Calculated properties

At the HISS level, GdPd4In (space group F-43m) shows a net magnetization of 1.19 Bohr magnetons per atom.
At the LDA level, a substitutional calcium impurity at the scandium site (CaSc) in Ba2ScAgO4 (space group P4/mmm, #123) (sublattice concentration 1/4) (remark: doubtful: it includes the strain energy of another functional's geometry) shows a substitution energy of 4.45 eV.
At the LDA level, the (100) surface of Nb2Mo (space group I4/mmm) (8.0 Å film) shows a calculated band gap of 0.00 eV.
According to vdW-DF2, a neutral gallium-site vacancy (VGa) (site 7 of 7) in InGa7PSb7 (space group Cm, #8) (32-atom supercell, referenced to the pure elements) (remark: doubtful: it includes the strain energy of another functional's geometry) has a formation energy E_f of 0.68 eV.
At the r2SCAN level, the (0001) facet of Ag4CuS2 (space group R-3m, #166) (14.2 Å slab) (remark: doubtful: the average over energy may be far from the value at the Fermi level itself, and can even change the other way) shows an electronic DOS in a window of about ±0.2 eV centered on the Fermi energy of 0.408 states/eV per atom.
According to HSE06, a neutral oxygen-site vacancy (VO) (next to 2 Co, 1 Fe and 1 Ni) in CoFeNiO4 (space group Imma, #74) (periodic cell with 28 atoms) has a calculated widest gap in the density of states around EF of 1.462 eV, a calculated electronic gap between occupied and empty levels of 1.462 eV, a net magnetic moment of the simulation cell (spin only) of 28 μ_B and a largest on-site spin moment of 3.979 μ_B.
According to PBEsol, a substitutional nickel impurity at the iron site (NiFe) in FeRh2S4 (space group I41/amd, #141) (sublattice concentration 1/4) has an electronic DOS in a window of about ±0.4 eV centered on the Fermi energy of 0.527 states/eV per atom.
According to PBEsol, the (11-20) surface of FeCoNi2 (space group P-3m1) (3.7 Å film) has a net magnetization of 1.55 Bohr magnetons per atom.
According to optB88-vdW, CoIrGeSi3 (space group Cm, #8) has an electronic DOS in a window of about ±0.4 eV centered on the Fermi energy of 0.345 states/eV per atom.
At the rVV10 level, a 2D sheet of Hf3S5Te (space group P31m, #157) (2L) (remark: doubtful) shows a VBM depth below vacuum of 5.91 eV.
At the optB88-vdW level, Ta3Mo4 (space group I4/mmm, #139) (remark: doubtful: it includes the strain energy of another functional's geometry) shows a formation energy of -0.19 eV/atom.
At the HSE06 level, a neutral aluminum antisite on the platinum site (AlPt) (site 2 of 3) in Y2Pt4Al3Ge (space group P-4m2, #115) (periodic cell with 30 atoms) shows an electronic DOS in a window of about ±0.4 eV centered on the Fermi energy of 0.343 states/eV per atom.
At the HSE06 level, the (100) facet of BeZnS2 (space group Pmn21, #31) (10.8 Å slab) shows a VBM depth below vacuum of 6.93 eV.
According to LDA, a substitutional iodine impurity at the tellurium site (ITe) (site 2 of 3) in Sc3SiTe2 (space group C2/m, #12) (sublattice concentration 1/12) (remark: doubtful: it includes the strain energy of another functional's geometry) has a substitution energy of 0.32 eV.
According to WC, a neutral tin antisite on the lead site (SnPb) (next to 3 Se and 3 Te) in Pb2SnSe2Te (space group P3m1, #156) (24-atom supercell, referenced to the pure elements) (remark: doubtful: it includes the strain energy of another functional's geometry) has a formation energy E_f of 0.22 eV.
At the SCAN level, the (100) facet of Zn2SiO4 (space group I-42m, #121) (11.8 Å slab) shows a VBM depth below vacuum of 8.05 eV.
At the PBEsol level, the (311) surface of L12 TiCo3 (space group Pm-3m) (4.3 Å film) (remark: doubtful) shows a net magnetization of 0.73 Bohr magnetons per atom.
At the LDA level, a neutral Bi vacancy in SrAuBi (space group P63mc) (24-atom cell) (remark: doubtful) shows a net magnetic moment of the simulation cell (spin only) of 0.084 μ_B and a largest on-site spin moment of 0.004 μ_B.
At the LDA level, a neutral cobalt-site vacancy (VCo) (12-fold site) in Co6ZrSi4 (space group P-6m2, #187) (periodic cell with 33 atoms) shows an electronic DOS in a window of about ±0.4 eV centered on the Fermi energy of 0.676 states/eV per atom.
At the PBEsol level, a substitutional aluminum impurity at the germanium site (AlGe) in TiRh4Zn2Ge (space group P4/mmm, #123) (sublattice concentration 1/4) shows a substitution energy of -1.21 eV.
According to EAM (force field), Pt6Ni2Al (space group C2/m, #12) has a wavenumber of the lowest-lying optical phonon at the Brillouin zone centre (negative if imaginary) of 68.03 1/cm.
At the r2SCAN+SOC level, the (100) surface of Cd3Zn3S4Se2 (space group C2) (12.1 Å film) shows a VBM depth below vacuum of 6.13 eV.
At the LDA level, a 2D sheet of Hf3Ta2S2Se8 (space group Cm, #8) (layer number N = 1) shows a work function of 5.46 eV.
At the r2SCAN+D3(BJ) level, a substitutional arsenic impurity at the sulfur site (AsS) (site 3 of 4) in Hf3NbS8 (space group P-3m1, #164) (sublattice concentration 1/24) shows an a-axis lattice constant of 3.567 Å, a lattice constant c of 23.46 Å, an avg. dopant–NN distance (3 neighbors) of 2.649 Å and an atomic volume change ΔΩ/Ω0 of -0.219 %.
According to HSE06, LaAuIn (space group Pnma, #62) (remark: doubtful: it includes the strain energy of another functional's geometry) has a formation energy of -0.81 eV/atom.
At the SevenNet-0 (machine-learned potential) level, K2AgVCl6 (space group P-3m1) shows a second-order elastic constant C44 of 2.64 GPa and a Poisson's ratio (Hill) of 0.345.
At the PBEsol0 level, a neutral sulfur-site vacancy (VS) (next to 2 Mn and 1 Pt) in Mn3PtS8 (space group R-3m, #166) (periodic cell with 24 atoms) shows a net magnetic moment of the simulation cell (spin only) of 18 μ_B and a largest on-site spin moment of 3.745 μ_B.
At the HSE06 level, the (100) facet of TiAu4 (space group I4/m, #87) (6.5 Å slab) shows a work function of 4.90 eV.
According to HSE06@PBE, Li3SbS3 (space group R-3, #148) has a calculated widest gap in the density of states around EF of 2.679 eV and a calculated electronic gap between occupied and empty levels of 2.679 eV.
At the LDA level, Nb3Te4 (space group P63/m, #176) shows an electronic DOS in a window of about ±0.4 eV centered on the Fermi energy of 0.487 states/eV per atom.
At the LDA level, a substitutional germanium impurity at the indium site (GeIn) (site 2 of 6) in In6NP4As (space group P3m1, #156) (sublattice concentration 1/18) (remark: doubtful: it includes the strain energy of another functional's geometry) shows a substitution energy of 0.72 eV.
According to r2SCAN+SOC, the (100) surface of BeHgZnS3 (space group Imm2) (7.4 Å film) has a VBM depth below vacuum of 5.69 eV.